First-principles data

- KNCO (R3m): DFT (PBEsol) (remark: without LO-TO splitting) highest Γ-point phonon frequency 2232 1/cm